First-principles data

crystal; case; theory; remark; result
the gas-phase ion-pair formation e⁻ + MgCp(OSiMe3) → MgCp⁺ + OSiMe3⁻ + e⁻; -; B2GP-PLYP-D3(BJ)//ωB97X-D3(BJ); not checked against measurements; thermochemical threshold at 0 K 8.70 eV
near-interface hydrogen interstitial in a-HfO2/ML-WSe2; 0.4 Å into the monolayer WSe2 from interface 2, bonded to 1 O at charge +1, bonded to 1 Hf at charge -1; HSE06+D3(BJ); "one site in one model; one charge is only metastable; its depth differs with its charge; this method missed its lab check"; "E_t − E_v (+1/-1), a-HfO2 4.38 eV; (+1/-1) charge transition level below the CBM of amorphous HfO2 1.17 eV"